Calculated properties

Cs2Fe4Sb3P in Amm2 by PET-OMat-S (machine-learned potential) → bulk modulus K 31 GPa
Co2MnGe in I4/mmm by PBEsol → bulk modulus K 226 GPa
Ti2TaCo3 in Imma by PET-OMat-S (machine-learned potential) → bulk modulus K 180 GPa
W3V2Ti2 in R-3m by PET-OMat-S (machine-learned potential) → bulk modulus K 195 GPa
KGeVCl6 in P312 by PET-OMat-S (machine-learned potential) → bulk modulus K 16 GPa
Rb4FrH5 in Immm by PBEsol → bulk modulus K 12 GPa
LaCaSe2 in P4/mmm by HSE06 → bulk modulus K 63 GPa
AlZnSbTe in R3m by PBEsol → bulk modulus K 51 GPa
MnV2Ti in Immm by r²SCAN → bulk modulus K 191 GPa
Pb4S2SeTe in R-3m by PBEsol → bulk modulus K 54 GPa
SnAg2Y2 in P4/mbm by PET-OMat-S (machine-learned potential) → bulk modulus K 68 GPa
ZnLi2Cu2Au4 in C2/m by PET-OMAD-S (machine-learned potential) → bulk modulus K 111 GPa
FeCu4Pd4 in I4/mmm by EAM (force field) → bulk modulus K 148 GPa
Ga2InRh2La3 in Amm2 by PBEsol → bulk modulus K 72 GPa
Pd2Cr2WMo3N2 in Fmmm by MACE-MPA-0 (machine-learned potential) → bulk modulus K 255 GPa
Sc4C2F3 in P-3m1 by rVV10 → bulk modulus K 70 GPa
TaMoRhCo in Fmmm by PBEsol → bulk modulus K 268 GPa
Cu2Na2Rb2SbP in Pm by r²SCAN → bulk modulus K 26 GPa
Sr3Mg2Au3Sn in Amm2 by PBEsol → bulk modulus K 49 GPa
Ge2Te3S in C2 by MACE-MPA-0 (machine-learned potential) (remark: doubtful: it relaxed to a cell whose proportions differ from the given one's by over 8%) → bulk modulus K 17 GPa
La6Ag3Au in Amm2 by PBEsol → bulk modulus K 45 GPa
IrGe4 in Ccce by PBEsol → bulk modulus K 114 GPa
W2Ir3Co3 in P-6m2 by PBEsol → bulk modulus K 338 GPa
rock-salt LuSe in Fm-3m by vdW-DF-cx → bulk modulus K 93 GPa